Computed values

ZrSnBr6 (C2/m), In replacing Sn, 1 out of 4
functional: rVV10
remark: doubtful
calculated widest gap in the density of states around EF: 1.029 eV

Cr2ScTe4 (C2/m), (1 1 0) face, film thickness 11.3 Å
functional: DFT (r2SCAN)
work function Φ: 4.9 eV

In2MgAs2, (10-10) surface slab, with a thickness of about 10 Å, orientation given in the ordered crystal's own axes
functional: BEEF-vdW
remark: doubtful
near-Fermi-level density of states (DOS, window half-width ≈ 0.2 eV): 0.615 states/eV per atom

ZrSn2S6 (P-31m), sheet, 2 layers
functional: r²SCAN+D3(BJ)
cleavage energy Ecl: 0.3 J/m²

Ga3In4Te6Se (P-1), neutral In interstitial, pure-element reservoirs, 28-atom supercell
functional: hybrid DFT (HSE06)
remark: doubtful: it includes the strain energy of another functional's geometry
formation energy: 0.9 eV

MgAlGaSe2Te2 (C2)
functional: hybrid DFT (HSE06)
Debye temperature from elastic constants: 222.9 K

ScOCl (Pmmn), atomically thin sheet, 2-layer
functional: HSE06+D3
remark: doubtful
hole effective mass mh* harmonically averaged over directions: 0.748 m0

AcOBr (P4/nmm), (100) surface, 4.3 Å film
functional: hybrid DFT (HSE06)
average nearest-neighbor distance ⟨dNN⟩: 2.669 angstrom
slab thickness d between the centres of the outermost atoms: 3.424 angstrom
smallest interatomic separation: 2.363 angstrom

Nb4Ti4Si5Ge3 (Pm), As replacing Si (site 3 of 5), 1 out of 10
functional: DFT (r2SCAN)
lattice parameter a: 8.944 angstrom
lattice constant b: 3.559 angstrom
c-axis length: 8.907 angstrom
change in average atomic volume: 1.184 %

InGa5P6 (R3), neutral P interstitial, 24-atom cell
functional: TM
calculated widest gap in the density of states around EF: 0.418 eV
calculated HOMO-LUMO energy gap ΔEHL: 0.000 eV

TiHf4CN4 (I4/m), neutral C interstitial, supercell of 30 atoms
functional: TM
near-Fermi-level density of states (DOS, window half-width ≈ 0.4 eV): 0.323 states/eV per atom

Sb2OS2 (Cmc21), (1 0 0) face, film thickness 7.7 Å
functional: rSCAN
remark: doubtful: it includes the strain energy of another functional's geometry
E_surf: 0.3 J/m²